With PBEsol on rescaled r2SCAN geometries, we obtain for vacancy-trapped carbon in Re (P63/mmc, hexagonal) (C with 5 neighboring Re, incl. vacancy formation, μ_C from diamond) (remark: not checked against measurements) a solution energy (without zero-point energy) of 3.10 eV.
With r2SCAN, we obtain for a Ga_Ti center in NTi (Fm-3m, cubic) (Δμi ≤ 0 and vacancy E_f ≥ 0 as the only bounds on the rich limits, no limits from other compounds) (remark: not checked against measurements) a solution energy (Ti-rich, Ga from bulk Ga) of 3.47 eV and a solution energy (N-rich, Ga from bulk Ga) of 1.26 eV.